Computed values

We ran optB88-vdW//rev-vdW-DF2 on CH2CH(CH2)O* dissociation to CH2CHCH2* + O* at the (211) surface of rhodium (remark: the same calculation in rev-vdW-DF2 missed its lab check) and found that its barrier height from the adsorbed reactant to the transition state is 0.31 eV.
We ran rev-vdW-DF2 on *CH3 decomposition to *CH2 + *H over Ru(0001) already covered by 6.9 CH3/nm² (1.02 nm² cell) (remark: this method missed its lab check on clean surfaces' barriers) and found that its barrier height from the adsorbed reactant to the transition state is 0.65 eV, its E_a of the reverse step, with the products adsorbed apart as the reference is 0.39 eV and its ΔE_TS relative to the clean surface (gas-phase reference for both) is 0.67 eV.
When CCHCHC* dissociation to CCHCC* + H* at the (110) surface of molybdenum is calculated with optB88-vdW//rev-vdW-DF2 (remark: the same calculation in rev-vdW-DF2 missed its lab check), the barrier height from the adsorbed reactant to the transition state is 1.04 eV.
When the surface reaction SiI2OCH(CH2N(CH3)2)(CH3)(ads) → SiIOCH(CH2N(CH3)2)(CH3)(ads) + I(ads) on δ-Ni2Si(100) (Ni termination, b < a < c setting) is calculated with r2SCAN+rVV10//rev-vdW-DF2 (remark: the same calculation in rev-vdW-DF2 missed its lab check), the barrier height from the adsorbed reactant to the transition state is 0.18 eV.
We ran rev-vdW-DF2 on the reaction Al(N(CH3)2)2(EtCp)* → Al(N(CH3)2)2* + (EtCp)* on Al/Ni-terminated NiAl(110) (remark: this method missed its lab check; an earlier saddle may be higher) and found that its barrier height from the adsorbed reactant to the transition state is 0.66 eV and its E_TS relative to the gas-phase reactant is -1.92 eV.
When the reaction Co(acac)* → Co* + acac* on Si-terminated CoSi2(111) (acac: acetylacetonate) is calculated with optB88-vdW//rev-vdW-DF2 (remark: the same calculation in rev-vdW-DF2 missed its lab check; the barrier may be too low, as DFT didn't follow the whole path), the barrier height from the adsorbed reactant to the transition state is 0.51 eV.
When the reaction Mo(cyclo[CCHCHCHCHCH])(C6H6)* → Mo(C6H6)* + cyclo[CCHCHCHCHCH]* on Mo/N-terminated β-Mo2N(001) is calculated with optB88-vdW//rev-vdW-DF2 (remark: the same calculation in rev-vdW-DF2 missed its lab check; a much lower path may exist), the barrier height from the adsorbed reactant to the transition state is 1.78 eV.
When the reaction CH2CC* → CHCC* + H* on Si-terminated NiSi2(111) is calculated with RPBE//rev-vdW-DF2, the barrier height from the adsorbed reactant to the transition state is 1.71 eV.
We ran rev-vdW-DF2 on the elementary step *PO → *O + *P on the Al/Ir-terminated (110) surface of IrAl (remark: this method missed its lab check) and found that its barrier height from the adsorbed reactant to the transition state is 0.58 eV.
When the elementary step CH2C* → CH2* + C* on the Si termination of C49-TiSi2(021) in the a < c < b cell setting is calculated with rev-vdW-DF2 (remark: this method missed its lab check), the barrier height from the adsorbed reactant to the transition state is 1.00 eV.
We ran r2SCAN+rVV10//rev-vdW-DF2 on the reaction CH2C(C)CH2* → CH2CC* + CH2* on Al-terminated RuAl(100) (remark: the same calculation in rev-vdW-DF2 missed its lab check) and found that its barrier height from the adsorbed reactant to the transition state is 2.34 eV.
We ran optB88-vdW//rev-vdW-DF2 on the reaction vtms* → Si(CH3)3* + CH2CH* on Cu(111) (vtms: vinyltrimethylsilane, SiC5H12) (remark: the same calculation in rev-vdW-DF2 missed its lab check) and found that its barrier height from the adsorbed reactant to the transition state is 0.97 eV and its E_TS relative to the gas-phase reactant is 0.31 eV.
When *CH3CNCH3 → *CH3CNCH2 + *H on the Ni/Si-terminated NiSi(111) facet is calculated with rev-vdW-DF2 (remark: this method missed its lab check; the surface itself rearranges), the barrier height from the adsorbed reactant to the transition state is 1.30 eV.
We ran optB88-vdW//rev-vdW-DF2 on Rh(CH2CHCH2)(CO)2* → Rh(CO)2* + CH2CHCH2* on Si-terminated RhSi(011) (MnP-type, b < a < c) (remark: the same calculation in rev-vdW-DF2 missed its lab check) and found that its barrier height from the adsorbed reactant to the transition state is 0.06 eV and its E_TS relative to the gas-phase reactant is -2.68 eV.
When the reaction MoCp2* → Mo(cyclo[CCHCHCHCH])(Cp)* + H* on Si-terminated tetragonal MoSi2(112) is calculated with optB88-vdW//rev-vdW-DF2 (remark: the same calculation in rev-vdW-DF2 missed its lab check; the barrier may be too low, as DFT didn't follow the whole path), the barrier height from the adsorbed reactant to the transition state is 1.49 eV.
When the dissociation of adsorbed O2 into 2 O adatoms on Ir(111) at an acetylacetonate coverage of 3.1 nm⁻² (1.61 nm² cell, acac: acetylacetonate) is calculated with RPBE//rev-vdW-DF2 (remark: the layer rearranges into a lower form than its reference; an adsorbed state may be short-lived; the layer has a lower arrangement that the search missed; the barrier may be far too high, as the path may not begin at the reactant's lowest pose; counts from the reactant's rearranged layer; the top may be too high, as its layer is in a higher form than the reactant's; the search may have missed a lower arrangement of the layer), the barrier height from the adsorbed reactant to the transition state is 0.02 eV.
When the reaction SiIOH* → SiOH* + I* on Ru/Si-terminated CsCl-type RuSi(110) is calculated with r2SCAN+rVV10//rev-vdW-DF2 (remark: the same calculation in rev-vdW-DF2 missed its lab check), the barrier height from the adsorbed reactant to the transition state is 0.07 eV.
When the reaction Ti(CH3CH(CH3)O)3(NH2)* → Ti(CH3CH(CH3)O)3(NH)* + H* on N/Ti-terminated TiN(100) is calculated with rev-vdW-DF2 (remark: this method missed its lab check), the barrier height from the adsorbed reactant to the transition state is 1.41 eV.
We ran rev-vdW-DF2 on AlH3_ads → AlH2_ads + H_ads on aluminum-terminated Al3Ta(110) (remark: this method missed its lab check; the top lies below the separated reactants or products) and found that its barrier height from the adsorbed reactant to the transition state is 0.55 eV and its E_TS relative to the gas-phase reactant is -1.60 eV.
When dissociation of adsorbed SiBr3CH3 into SiBr2CH3* and Br* on Si-terminated t-WSi2(112) (tetragonal) is calculated with r2SCAN+rVV10//rev-vdW-DF2 (remark: the same calculation in rev-vdW-DF2 missed its lab check), the barrier height from the adsorbed reactant to the transition state is 0.62 eV and the E_TS relative to the gas-phase reactant is 0.08 eV.
We ran RPBE//rev-vdW-DF2 on the reaction SiCl4* → SiCl3* + Cl* on Si-terminated PtSi(011) (axes b < a < c) (remark: the reactant is unbound in this method, so this means little) and found that its barrier height from the adsorbed reactant to the transition state is 0.79 eV.
When (CH3)3CNH2_ads → (CH3)3CNH_ads + H_ads on silicon-terminated TaSi2(10-12) is calculated with r2SCAN+rVV10//rev-vdW-DF2 (remark: the same calculation in rev-vdW-DF2 missed its lab check), the barrier height from the adsorbed reactant to the transition state is 0.98 eV and the E_TS relative to the gas-phase reactant is -0.28 eV.